- Y₆NbS₁₂ (R-3): DFT (r2SCAN) frequency of the lowest Γ-point optical mode (negative values denote imaginary frequencies) 30.23 cm-1
- MgScPdZn (Imm2): hybrid DFT (HSE06) density of states within about 0.4 eV of the Fermi energy 0.468 states/eV per atom
- ScAl₂Si₂ (P-3m1): r2SCAN-L V/N 18.3 Å³ per atom
- In2AlGa3P4Sb2 (Cm): DFT-PBEsol density of states within about 0.4 eV of the Fermi energy 0.073 states/eV per atom, isotropic shear modulus μ (Hill approximation) 32.85 GPa, E_Hill 83.78 GPa, max. Γ phonon freq. (computed cell) 413.4 cm-1, ΔH_mix relative to InGa₂P₂Sb (Cm) and InAl₂P₂Sb (Cm) 11.04 meV per atom, ν_VRH 0.275
- InGa₃AsBi₃ (R3m), on the lattice of InGa3AsSb3: HSE12 computed band gap Eg 0.00 eV
- BeZn₃S₄ (Amm2): DFT-PBEsol static k value 8.7
- Ba₂SSe (P4/mmm): SCAN0 computed direct gap Eg,dir 3.867 eV
- SrAuAl3 (I4mm): hybrid DFT (HSE06) density of states within about 0.2 eV of the Fermi energy 0.336 states/eV per atom
- double perovskite Ba2MgWO6 (Fm-3m): hybrid DFT (HSE06) computed direct gap Eg,dir 4.425 eV
- CaMgBiH (P4/nmm): DFT (r2SCAN) V/N 22.0 Å³ per atom
- 2H-NbS₂, +2.4% biaxial strain in the (0001) plane, other dimensions held: HSE06+D3(BJ) computed band gap Eg 0.00 eV; vs measured: unstrained NbS2 (2H, P63/mmc): band gap = 0 eV (a metal, no gap)
- Sc2CS (R3m), -1% biaxial strain in the (0001) plane: DFT-PBEsol (remark: doubtful: the gap is so narrow that the bands may be crossed or inverted) computed direct gap Eg,dir 0.367 eV
- ZrPtPdZn (I-4m2): DFT-PBEsol density of states within about 0.2 eV of the Fermi energy 0.454 states/eV per atom, mean magnitude of the group velocity on the Fermi surface 2.311 10⁵ m/s, isotropic shear modulus μ (Hill approximation) 49.12 GPa, E_Hill 135.1 GPa, stiffness matrix element C11 200.5 GPa, stiffness matrix element C12 164.6 GPa
- fluorite-type PtAl₂ (Fm-3m), -3.6% uniaxial strain along [001], other dimensions held: PET-OMAD-S (machine-learned potential) total energy per atom referenced to zero strain 13.10 meV per atom, σ (uniaxial, tension positive) -6.850 GPa
- YNi₂Cu₄ (I4/mmm): SevenNet-l3i5 (machine-learned potential) frequency of the lowest Γ-point optical mode (negative values denote imaginary frequencies) 95.11 cm-1
- CsZnAgSe2 (Cmme): DFT-PBEsol directionally averaged hole effective mass (harmonic mean) 0.768 mₑ, isotropic shear modulus μ (Hill approximation) 9.11 GPa, E_Hill 23.85 GPa, max. Γ phonon freq. (computed cell) 243.8 cm-1, ν_VRH 0.309, longitudinal acoustic velocity (polycrystalline average) 2.452 km/s
- SrSb2HfO6 (R3): HISS (remark: doubtful) compression modulus 63 GPa
- LaYCo (Immm), at 2 GPa: hybrid DFT (HSE06) computed band gap Eg 0.00 eV
- TiRuAl2 (P4/mmm): DFT (r2SCAN) density of states within about 0.2 eV of the Fermi energy 0.792 states/eV per atom, mean magnitude of the group velocity on the Fermi surface 3.450 10⁵ m/s, isotropic shear modulus μ (Hill approximation) 91.17 GPa, E_Hill 227.9 GPa, stiffness matrix element C11 271.0 GPa, stiffness matrix element C12 99.98 GPa
- SrSnS2 (P21/m): DFT (r2SCAN) (remark: without LO-TO splitting) top zone-centre optical mode 252 cm-1
- TiIn4N5 (I-4m2): DFT (r2SCAN) crystal density 6.420 g/cm³, avg. NN distance rNN 2.103 Å, unit-cell parameter a 3.476 Å, c-axis lattice parameter 24.71 Å, average nearest-neighbor distance at the 4-coordinate Ti site 1.997 Å
- CrAlH₆ (R-3): DFT-PBEsol (remark: doubtful) largest single-site spin moment (m_max) 2.266 Bohr magnetons
- ScIn2S4Br (C2/m): DFT (r2SCAN) frequency of the lowest Γ-point optical mode (negative values denote imaginary frequencies) -114.9 cm-1
- MnNi2Ga (P4/mmm), on the lattice of MnIr2Ga: DFT (r2SCAN) (remark: without LO-TO splitting) top zone-centre optical mode 211 cm-1
- CuHfP2 (P4/nmm): hybrid DFT (HSE06) (remark: doubtful: the average over energy may be far from the value at the Fermi level itself, and can even change the other way) density of states within about 0.2 eV of the Fermi energy 0.241 states/eV per atom
- Mn₂InGe (I4mm): AM05 (remark: doubtful: the result may owe much to the strain of another method's geometry) magnetization M 1.50 μB/atom
- HfTaSi (Ima2), on the lattice of HfZrSi: DFT (r2SCAN) (remark: without LO-TO splitting) top zone-centre optical mode 335 cm-1
- Sn₄Se₃S (Cm): DFT-PBEsol mean nearest-neighbour (NN) distance of sulfur for a coordination number of 4 2.731 Å, mean nearest-neighbour (NN) distance of selenium for a coordination number of 4 2.835 Å
- CuRh3Al4 (Pmmm): hybrid DFT (HSE06) density of states within about 0.2 eV of the Fermi energy 0.318 states/eV per atom, isotropic shear modulus μ (Hill approximation) 67.15 GPa, E_Hill 180.1 GPa, ν_VRH 0.341, longitudinal acoustic velocity (polycrystalline average) 6.056 km/s, transverse wave speed cT in a polycrystalline solid 2.977 km/s
- 3R delafossite YCuO₂: evGW0@r2SCAN computed band gap Eg 3.85 eV; vs measured: YCuO2 (phase not stated): optical gap = 3.5 eV
- ZrNBr (R-3m): r2SCAN+D3(BJ) (remark: without LO-TO splitting) top zone-centre optical mode 622 cm-1
- CuIn2AsTe2 (I-4m2): PET-OMAD-S (machine-learned potential) ΔHf -0.21 eV atom⁻¹